Computed values

We ran ωB97X-D3(BJ) on the addition reaction MoO₂I₂ + H₂ → Mo(OH)₂I₂ in the gas phase and found that its entropy change of the reaction at 298 K and 1 bar is -89.8 J/(mol K) and its ΔZPVE from reactants to products is 25.4 kJ/mol.
When the reaction MoF₅(g) + 13/2 SiH₂Cl₂(g) → MoSi₂(s) + 13/4 SiCl₄(g) + 5/4 SiF₄(g) + 13/2 H₂(g) is calculated with optB88-vdW//rev-vdW-DF2 (remark: this method missed its lab check, putting depositions too far uphill), the ZPE-uncorrected reaction energy (electronic energies only) is -6.93 eV, the free energy of reaction, ΔG_r, at 200 °C and a partial pressure of 1 bar for each gas is -7.96 eV, the free energy of reaction, ΔG_r, at 300 °C and a partial pressure of 1 bar for each gas is -8.13 eV and the free energy of reaction, ΔG_r, at 400 °C and a partial pressure of 1 bar for each gas is -8.31 eV.
We ran DLPNO-CCSD(T)/CBS//B3LYP-D4 plus ωB97M-V/SMD solvation on the breaking of the Si-O bond in a cluster model of SiO₂, Si(OSiH₃)₂(OH)-OSiH₃, by HF with H₃O⁺ participation in the aqueous phase (3 additional explicit water molecules, 1 M preassociated etchant, associative pathway) (remark: this method missed its lab check) and found that its reactant-complex free energy at 25 °C, referenced to the free reactants is 28.0 kJ/mol, its free energy of TS1 (Si–F formation with H transfer) relative to the isolated reactants at 25 °C is 78.2 kJ/mol, its Gibbs free energy at 25 °C of adduct intermediate Int1 referenced to the infinitely separated reactants is 56.9 kJ/mol, its relative free energy of the second transition structure (H transfer) at 25 °C, with the sum of the isolated reactants set to zero is 57.8 kJ/mol, its G_rel of intermediate 2 (adduct, 25 °C, reference: reactants at infinite separation) is 42.5 kJ/mol and its ΔG of the product complex vs. separated reactants (25 °C) is 19.9 kJ/mol.
When the first intermediate (IM1) in the aqueous reaction of the NH₂O⁻ ion with Si(NHSiH₃)₃-NH₂ (silicon nitride cluster model, Si-N cleavage) (3 further explicit waters, etchant at 1 mol/L, associative path; at this point: adduct) is calculated with B3LYP-D4/C-PCM, the Si–N distance to the leaving group is 1.862 angstrom, the d(Si–O) of the new bond is 1.830 angstrom and the bond angle between the newly attached and departing groups is 177 degrees.